Computed values

Q: What does ωB97M-V/SMD//B3LYP-D4 give for the intermediate in the aqueous oxidation of the Si-H bond of Si(OH)-H on an edge of a ten-atom cage cut from silicon and capped with H, as on a (100) face (a cluster model of silicon) by H2O2 with F⁻ (3 further explicit waters, etchant at 1 mol/L, its parts already together, multistep oxidation; at this point: adduct)?
A: The Si-H Wiberg bond order (bond to the leaving group) is 0.86, the intrinsic atomic orbital charge on the central Si is 0.78 e and the intrinsic atomic orbital charge on the leaving H is -0.19 e.

Q: What does ωB97M-V/SMD//B3LYP-D4 give for the first transition state in the aqueous oxidation of the Si-H bond of Si(OSiH3)(SiH3)2-H (a cluster model of silicon's native oxide) by H2O2 with HCl (3 further explicit waters, etchant at 1 mol/L, its parts already together, multistep oxidation; at this point: Si-O forms and 2 H transfers)?
A: The Si-H Wiberg bond order (bond to the leaving group) is 0.87, the intrinsic atomic orbital charge on the central Si is 0.71 e, the intrinsic atomic orbital charge on the leaving H is -0.18 e and the Si-O Wiberg bond order (forming bond) is 0.37.

Q: What does ωB97M-V/SMD//B3LYP-D4 give for the first transition state in the aqueous oxidation of the Si-H bond of SiH2(OH)-H by peracetic acid (3 further explicit waters, etchant at 1 mol/L, multistep oxidation; at this point: Si-O forms and 2 H transfers)?
A: The Si-H Wiberg bond order (bond to the leaving group) is 0.87, the intrinsic atomic orbital charge on the central Si is 1.00 e, the intrinsic atomic orbital charge on the leaving H is -0.21 e and the Si-O Wiberg bond order (forming bond) is 0.37.

Q: What does ωB97M-V/SMD//B3LYP-D4 give for the intermediate in the aqueous oxidation of the Si-H bond of Si(OH)-H on an edge of a ten-atom cage cut from silicon and capped with H, as on a (100) face (a cluster model of silicon) by ClO⁻ (3 further explicit waters, etchant at 1 mol/L, multistep oxidation; at this point: adduct)?
A: The Si-H Wiberg bond order (bond to the leaving group) is 0.89, the intrinsic atomic orbital charge on the central Si is 0.76 e and the intrinsic atomic orbital charge on the leaving H is -0.17 e.

Q: What does ωB97M-V/SMD//B3LYP-D4 give for the first intermediate in the aqueous cleavage of the Si-H bond of Si(OSiH3)(SiH3)2-H (a cluster model of silicon's native oxide) by HF with H3O⁺ (3 further explicit waters, etchant at 1 mol/L, its parts already together, associative path; at this point: adduct)?
A: The Si-H Wiberg bond order (bond to the leaving group) is 0.92, the intrinsic atomic orbital charge on the central Si is 0.67 e, the intrinsic atomic orbital charge on the leaving H is -0.14 e and the Si-F Wiberg bond order (new bond) is 0.47.

Task: estimate the ωB97M-V/SMD//B3LYP-D4 result for the intermediate in the aqueous oxidation of the Si-H bond of Si(OSiH3)(SiH3)2-H (a cluster model of silicon's native oxide) by peracetic acid with HF (3 further explicit waters, etchant at 1 mol/L, its parts already together, multistep oxidation; at this point: adduct).
Answer: Si-H Wiberg bond order (bond to the leaving group) 0.74, intrinsic atomic orbital charge on the central Si 0.73 e and intrinsic atomic orbital charge on the leaving H -0.26 e

Q: What does ωB97M-V/SMD//B3LYP-D4 give for the first transition state in the aqueous cleavage of the Si-H bond of Si(SiH3)(SnH3)(OH)-H (a cluster model of SiGeSn) by HF2⁻ (3 further explicit waters, etchant at 1 mol/L, associative path; at this point: Si-F forms)?
A: The Si-H Wiberg bond order (bond to the leaving group) is 0.88, the intrinsic atomic orbital charge on the central Si is 0.73 e, the intrinsic atomic orbital charge on the leaving H is -0.18 e and the Si-F Wiberg bond order (forming bond) is 0.20.